formula & symmetry & case & functional & remark & result & measured \\
\hline
cubic O1 Pd1 Sc3 & Pm3̄m & - & r2SCAN & the magnetic order is undecided & highest magnetic moment on any atom 0.17 μB; spontaneous magnetization 0.19 T; abs((N_↑ − N_↓)/(N_↑ + N_↓)) at EF 44 %; energy gain of the FM state over the most stable alternative spin configuration 8 meV per magnetic atom & - \\
hexagonal Nb1 S1 Se1 & P6₃/mmc & - & PBE & - & calculated density 4.60 g/cm³; formation energy with respect to competing phases 11 meV/atom; cohesive energy 5.19 eV/atom; Fermi-level density of states 1.02 per eV per atom & - \\
germanium (dopant: gallium, concentration: 10^20.22 atoms/cm³, growth temperature: 900 °C) & - & - & VASP (PBEsol with hybrid band edges) & - & log10 hole carrier concentration (cm-3) 20.22; log₁₀(compensating charge density/cm⁻³) 14.1; chemical potential excess over saturation -0.333 eV & - \\
boron-doped diamond (C) with [B] = 10^19 cm⁻³ grown at 1700 °C & - & - & our DFT code (r2SCAN) & in holes, at the solubility limit & common logarithm of the doping limit per cubic centimetre 20.28 & - \\
monoclinic Br1 La1 N1 & C2/m & - & HSE06 & - & calculated energy band gap 1.28 eV & - \\
ilmenite-type NaNbO3 & R-3 & - & HSE06 & - & calculated energy band gap 5.66 eV & NaNbO3 (Pbcm): band gap 3.4 eV (photoconductivity) \\
hexagonal Hg1 N2 Ti1 & P6₃/mmc & - & r2SCAN & - & mean atomic volume 13.1 Å³/atom & - \\
rhombohedral Cl2 N1 Sc2 & R3̄m & - & r2SCAN+rVV10 & - & E_f -2.34 eV/atom & - \\
tetragonal Pt1 Ru1 Sn2 Ta2 & P4̄m2 & - & two-component LDA & - & positron bulk lifetime τb 173 ps & - \\
TiN/1.8 nm HfO₂/0.74 nm SiO₂ gate stack with 1 N in the O layer & - & - & PBE & - & interfacial work of separation 5.04 J m-2 & - \\
monoclinic Be1 Ra1 Se2 & C2/m & - & r2SCAN+rVV10 & - & magnetic moment 0.00 μB/atom & - \\
monoclinic I2 O1 Ta1 & C2/m & - & HSE06 & - & calculated energy band gap 1.68 eV & - \\
ScPS & Cmce & - & r2SCAN & - & magnetic moment 0.00 μB/atom & - \\
L12 LaPd₃ & Pm3̄m & - & r2SCAN & - & calculated density 10.26 g/cm³; formation energy with respect to competing phases -60 meV/atom; cohesive energy 4.88 eV/atom; Fermi-level density of states 0.23 per eV per atom & - \\
cubic Cs & Fm3̄m & (111) face & r2SCAN+rVV10 & - & surface energy per unit area 0.09 J m-2 & - \\
Sr2Pb2Ti3O10 & Fmm2 & - & HSE06 & - & calculated direct band gap 3.56 eV & - \\
rhombohedral O6 Pb1 Ti1 Zn2 & R3 & - & r2SCAN+rVV10 & - & calculated energy band gap 1.53 eV & - \\
tetragonal Hf2 Re1 & I4/mmm & (001) face & PBE & - & surface energy per unit area 1.29 J m-2 & - \\
tetragonal Be1 F4 Sr1 & I4₁/amd & - & r2SCAN & - & E_f -3.90 eV/atom & - \\
tetragonal Ba1 Cs2 H4 & I4̄2d & - & r2SCAN & - & E_f -0.37 eV/atom & - \\
tetragonal As1 Pd1 Y1 & P4/nmm & (001) face & r2SCAN+rVV10 & - & WF 2.66 eV & - \\
GaAs (dopant: Zn, doping density: 10^18.05/cm³, growth: 700 °C at anion share 0.9) & - & - & VASP (PBEsol with hybrid band edges) & - & log10 hole carrier concentration (cm-3) 17.98; decimal logarithm of the solubility in atoms per cubic centimetre 19.87; chemical potential excess over saturation -0.720 eV & - \\
Eu2Co2SiN & Immm & - & r2SCAN & - & mean atomic volume 17.4 Å³/atom & - \\
WS₂ (dopant: Nb, doping density: 10^20.7/cm³, growth: 1100 °C at anion share 0.88) & - & - & HSE06 defect energies with mass action & - & log10 hole carrier concentration (cm-3) 20.70; chemical potential excess over saturation -0.00297 eV & - \\